DFT results

- Ti4SiC2S (P-6m2): PBEsol density of states within about 0.4 eV of the Fermi energy 0.340 states/eV per atom
- HfZr2Ti2N5 (Immm): MS-PBEl density of states within about 0.4 eV of the Fermi energy 0.395 states/eV per atom
- Ti3Al (P63/mmc), Ge substituting for Ti, 1 in 18: HSE06 calculated highest occupied to lowest unoccupied eigenvalue gap 0.159 eV
- Cr6Rh5Pt (Immm): PBEsol (remark: doubtful) calculated bandgap energy 0.00 eV
- Ga4Al4Te3SeS4 (P3m1): r2SCAN+D3(BJ) average electron effective mass 0.50 mₑ
- MnNiS4 (C2/m), sheet, number of layers: 1: LDA cleaving energy 0.48 J/m^2
- Hg3S2Te (Cc), (010) surface, 13.0 Å film: MS-PBEl (remark: doubtful: it includes the strain energy of another functional's geometry) surface energy 0.06 J/m^2
- Li2Ba2SbBi (P-6m2): BEEF-vdW calculated widest band gap in the vicinity of the Fermi level 0.762 eV, calculated highest occupied to lowest unoccupied eigenvalue gap 0.762 eV
- HgPF6Br (P1): PET-MAD-S 1.6+D3(BJ) (machine-learned potential) average volume per atom 15.7 Å³ per atom
- L12 Pt3In (Pm-3m), Ge substituting for Pt, 1 in 24: r2SCAN+SOC (remark: doubtful: it includes the strain energy of another functional's geometry) substitutional energy -0.06 eV
- In3GaAl2AsP5 (Cm): PET-OMAD-S (machine-learned potential) B0 70 GPa
- Ni2In2Bi (P3m1), Ag substituting for Bi, 1 in 6: r2SCAN+SOC density of states within about 0.4 eV of the Fermi energy 0.435 states/eV per atom
- Sc6IrSb2 (P-62m): PBEsol (remark: without LO-TO splitting) highest-frequency Γ mode without LO–TO splitting 276 cm⁻¹
- Nb6AlSn (Pm-3): HSE06 (remark: doubtful: it includes the strain energy of another functional's geometry) ΔHf -0.26 eV per atom
- HfZrRuCo (110) surface (F-43m), slab thickness = 9.0 Å: EV93 magnetization M 0.09 μ_B/atom
- Ba2AuP (11-20) surface (R3m), slab thickness = 6.8 Å: SevenNet-0 (machine-learned potential) surface energy 0.53 J/m^2
- Nb3Rh7 (C2/m), (100) surface, 6.9 Å film: r2SCAN+D3(BJ)-ATM surface energy 2.75 J/m^2
- CoPt3Ni2 (C2/m): HSE06 density of states within about 0.2 eV of the Fermi energy 0.243 states/eV per atom, spin polarization around the Fermi energy 1.95 %, largest single-site spin moment (m_max) 2.409 μ_B
- CuBC4N4 (P-43m), Ga substituting for C, 1 in 16: PBEsol+SOC M_tot per cell 0.998 μ_B, largest single-site spin moment (m_max) 0.365 μ_B, largest orbital moment magnitude on any atom 0.036 μ_B
- VW3Ir4 (Imm2): BEEF-vdW density of states within about 0.4 eV of the Fermi energy 0.766 states/eV per atom
- W3VS7Te (P3m1), neutral tellurium antisite on the sulfur site (site 2 of 7), 36-atom simulation cell, with respect to the elemental phases: PET-OMat-S (machine-learned potential) (remark: doubtful: it includes the strain energy of another functional's geometry) defect formation energy 1.39 eV
- NaLuRhSb (Imm2): r2SCAN G_VRH 46.18 GPa, Young's modulus E in the Hill approximation 119.5 GPa, isotropic Poisson ratio (VRH) 0.294, speed of sound (longitudinal, polycrystalline) 4.132 km/s, S-wave velocity of the polycrystalline material 2.232 km/s, Debye temperature from elastic constants 278.3 K
- YSc2Pd3 (P4/mmm): SevenNet-0 (machine-learned potential) elastic tensor component C44 22.25 GPa, isotropic Poisson ratio (VRH) 0.427, speed of sound (longitudinal, polycrystalline) 4.187 km/s, S-wave velocity of the polycrystalline material 1.496 km/s, Debye temperature from elastic constants 188.0 K
- Ta2BSe2 (R-3m): HSE06+D3(BJ) (remark: doubtful: it includes the strain energy of another functional's geometry) ΔHf -0.92 eV per atom